DFT results

Formula & Symmetry & System & Method & Remark & Result \\
\hline
hexagonal carborundum (SiC) & P6$_3$mc, No. 186 & substitutional P on the C site at the (4,4) quadruple Shockley stacking fault on the (0001) plane, polytype 4H, Zhdanov numbers along the outward normal of the Si face, net charge +1 & r²SCAN (VASP) & - & QTAIM charge of P in the site adjacent to the fault plane -2.0 e; closest phosphorus–silicon contact at the position nearest the plane of the fault 2.140 angstrom; distance of the P atom from its nominal position when occupying the site nearest the fault plane 0.00 angstrom; Bader charge on P in the bulk-like region far from the fault -2.1 e; smallest phosphorus–silicon separation well away from the fault 2.143 angstrom; off-center displacement of P far from the fault 0.03 angstrom \\
cubic copper (Cu) & Fm$\bar{3}$m, No. 225 & phosphorus replacing copper at the intrinsic stacking fault on the (111) plane & r²SCAN & - & QTAIM charge of P in the site adjacent to the fault plane -0.58 e; d$_{NN}$(P), site closest to fault plane 2.521 angstrom; Bader charge on P in the bulk-like region far from the fault -0.57 e; shortest interatomic distance to P at a site far from the fault 2.528 angstrom; ΔV$_{rel}$ at a site remote from the fault plane 1.3 Å³ \\
alpha-germanium & - & P$_{\mathrm{Ge}}$-Al$_{\mathrm{Ge}}$ associate, at the measured lattice, charge 0, atom: P with 3 Ge at 2.40 to 2.41 Å and 1 Al at 2.41 Å, part of the defect & r²SCAN & - & QTAIM atomic charge of P in the ground state -0.93 e \\
cubic indium monophosphide & F$\bar{4}$3m, No. 216 & H$_{\mathrm{i}}$-V$_{\mathrm{In}}$ associate, charge -2, atom: P with 1 H at 1.42 Å and 3 In at 2.56 Å, 1.4 Å from the defect & r²SCAN & - & QTAIM atomic charge of P in the ground state -0.09 e; Bader charge difference Δq of P (defective minus pristine crystal) 0.73 e \\
clean AlN(10$\bar{1}$0) & - & P atom (bonded to 3 H, and to Al of the surface) of intact adsorbed PH3, at a coverage of 1.08/nm² & r²SCAN on r²SCAN+rVV10 geometries & - & Q$_{Bader}$ of P (ground state) 1.34 e; Bader charge of P with the core hole (hole charge included) 0.13 e; adsorbate Bader electron gain in the core-hole state (overstates charge transfer) 0.27 \\
Ti-site P in amorphous TiN & - & arithmetic mean over sites & r²SCAN & a learned potential made the glass & net Bader charge of P 1.06 e; Bader atomic volume of P 13.0 Å³; m_P 0.0 Bohr magnetons; nearest-neighbor distance of P 1.70 angstrom \\
a-Al$_2$O$_3$ (7.2 F/nm²) & - & P atom (bonded to 3 H, and to Al of the surface) of intact adsorbed PH3, at a coverage of 0.90/nm² & r²SCAN on r²SCAN+rVV10 geometries & one small patch, and a learned potential made the glass; the surface is metastable, as it has a lower form & Q$_{Bader}$ of P (ground state) 1.40 e; Bader charge of P with the core hole (hole charge included) 0.20 e; adsorbate Bader electron gain in the core-hole state (overstates charge transfer) 0.13 \\
low quartz (silicon(IV) oxide) & - & Sn$_{\mathrm{Si}}$-P$_{\mathrm{Si}}$ associate, charge +1, atom: P with 4 O at 1.52 to 1.54 Å, part of the defect & r²SCAN & - & QTAIM atomic charge of P in the ground state 3.81 e \\
W & Im-3m & interstitial P, most stable site, P next to 6 W & r²SCAN & - & P Bader charge -1.12 e; P Bader volume 12.7 Å³ \\
cubic molybdenum (Mo) & Im$\bar{3}$m, No. 229 & P replacing Mo at the coherent twin interface with (112) twin plane & r²SCAN & - & QTAIM charge of P in the site adjacent to the fault plane -1.04 e; d$_{NN}$(P), site closest to fault plane 2.68 angstrom; Bader charge on P in the bulk-like region far from the fault -1.04 e; shortest interatomic distance to P at a site far from the fault 2.707 angstrom; ΔV$_{rel}$ at a site remote from the fault plane -4.2 Å³ \\
Ir & Fm-3m & P on Ir's site at the top of the slip by 1/6[11-2] on (111) & r²SCAN & - & QTAIM charge of P in the site adjacent to the fault plane 0.18 e; d$_{NN}$(P), site closest to fault plane 2.37 angstrom; Bader charge on P in the bulk-like region far from the fault 0.16 e; shortest interatomic distance to P at a site far from the fault 2.393 angstrom; ΔV$_{rel}$ at a site remote from the fault plane -0.1 Å³ \\
hexagonal elemental ruthenium (Ru) & P6$_3$/mmc, No. 194 & P substituting for Ru at the I1 intrinsic stacking fault on (0001) & r²SCAN & - & QTAIM charge of P in the site adjacent to the fault plane -0.40 e; d$_{NN}$(P), site closest to fault plane 2.638 angstrom; Bader charge on P in the bulk-like region far from the fault -0.37 e; shortest interatomic distance to P at a site far from the fault 2.597 angstrom; ΔV$_{rel}$ at a site remote from the fault plane -1.3 Å³ \\
2H-MoS2 & P63/mmc & O on S's site next to P on S's site, 2H polytype, at the measured lattice, charge -1, atom: P with 3 Mo at 2.44 Å and 1 O at 2.81 Å, part of the defect & r²SCAN & - & QTAIM atomic charge of P in the ground state -0.41 e \\
beta-trisilicon tetranitride & - & P$_{\mathrm{Si}}$-B$_{\mathrm{Si}}$ associate, charge 0, atom: P with 4 N at 1.63 to 1.69 Å, part of the defect & r²SCAN & - & QTAIM atomic charge of P in the ground state 3.44 e \\